DFT results

PBEsol predicts that CoTiLu₂O₆ in Fm-3m (using the La₂TiCoO₆ cell parameters) has a calculated band gap of 0.00 eV. PBE gives ordered Si₀.₅Ge₀.₅ in Imm2 a calculated band gap of 0.47 eV. Measurements on Si0.5Ge0.5 (alloy, amorphous) find an optical gap of 1.45 eV (film, hydrogenated a-Si,Ge:H, about 50 at.% Ge, glow discharge, Tauc plot). PBE gives a 2D form of ordered Zr₀.₅Ti₀.₅PCl a calculated band gap of 0.00 eV. HSE06@PBE gives KRbS₃ in Cmc2₁ (-3% uniaxial deformation along [001]) a calculated band gap of 2.41 eV. GFN1-xTB (tight binding) predicts that TiSi6C7 in R3m (+0.75% biaxial strain in the (0001) plane) has a calculated band gap of 0.45 eV. AM05 predicts that wurtzite ZnS has a calculated band gap of 2.29 eV. Measurements on it find a band gap of 3.91 eV (2H, 2 K, gap at Gamma). PBEsol gives W₂Ba₃O₉ in R-3c (under +2.25% shear between [1-100] and [0001]) a calculated band gap of 3.38 eV. PBEsol predicts that ordered SrHf₀.₅Zr₀.₅O₃ in C2/m has a calculated band gap of 3.75 eV. PBE gives zincblende PbTe in F-43m a calculated band gap of 0.63 eV. As measured, PbTe (phase not stated) has a band gap of 0.3 eV (298 K, from conductivity slope or optical absorption edge, not stated which). PBEsol predicts that a 2D form of ordered ZrS₁.₅Se₀.₅ has a calculated band gap of 0.67 eV. HSE06@PBE gives Ge₃Hf₃N₈ in P-6 a calculated band gap of 2.75 eV. SCAN gives Zn₂HgCd₃S₆ in Cm (+1.2% uniaxial deformation along [100]) a calculated band gap of 1.23 eV. r2SCAN+D3(BJ) gives VTiCSi in R3m (using the ZrVCSi cell parameters) a calculated band gap of 0.00 eV. PBEsol gives ordered In₀.₄Ga₀.₂Al₀.₄As in R3m (using the In₂GaAl₂P₅ cell parameters) a calculated band gap of 0.62 eV. PBEsol predicts that TaScPb₂O₆ in P4/mmm has a calculated band gap of 1.88 eV. HSE06@PBE gives alpha-quartz SiO2 in P3221 a calculated band gap of 7.69 eV. Experiment gives it a band gap of 9.0 eV (quartz, approximate). r2SCAN+rVV10 predicts that Sc₃GaO₆ in R3 ((0001)-plane biaxial strain: +2%) has a calculated band gap of 4.60 eV. PBEsol predicts that ordered Si₀.₅Sn₀.₅ in P3m1 ((0001)-plane biaxial strain: -1.5%) has a calculated band gap of 0.00 eV. r²SCAN gives ordered Mg₀.₇₅Zn₀.₂₅O in R-3m (-1% uniaxial deformation along [11-20]) a calculated band gap of 4.12 eV. PBE gives NiCo₂Fe in P4/mmm ((100)-plane biaxial strain: -0.5%) a calculated band gap of 0.00 eV. HSEsol predicts that PbTiBa₂O₆ in Amm2 has a calculated band gap of 1.74 eV. PBE gives ZrOHCl in Pmm2 ((001)-plane biaxial strain: -1.6%) a calculated band gap of 0.00 eV. PBE predicts that W₂F₅ in P4/mmm has a calculated band gap of 0.00 eV. LDA gives SnTiSr₂O₆ in P4/mmm a calculated band gap of 2.92 eV.